1. K2SrAl4Si4 (I4/mmm, tetragonal): r²SCAN atomic volume 22.9 Å³ per atom
2. CaZnWO5 (C2/m, monoclinic): HSE06 calculated bandgap energy 4.57 eV
3. Cu2HgSnTe4 (I-42m): HSEsol calculated minimum direct band gap 0.43 eV, mass per unit volume 6.78 g cm⁻³, energy relative to competing phases -15 meV atom⁻¹ [measured: density 6.81 g/cm³ (tetragonal, calculated from lattice parameters, X-ray diffraction)]
4. TlYSe2 (R-3m, rhombohedral): HSE06+D3 calculated bandgap energy 1.61 eV
5. CsTaMo3Se6S2 (P-6m2, hexagonal), neutral selenium vacancy (V_Se), Se-rich: r²SCAN+rVV10 defect formation energy 3.04 eV
6. Cu2NiAlS4 (P-42m, tetragonal): r²SCAN bulk elastic modulus 85 GPa
7. Ba7SrBi4Rh3IrO20 (P1): r²SCAN+rVV10 energy relative to competing phases 58 meV atom⁻¹
8. Sc5PS4 (Immm, orthorhombic): r²SCAN calculated bandgap energy 0.00 eV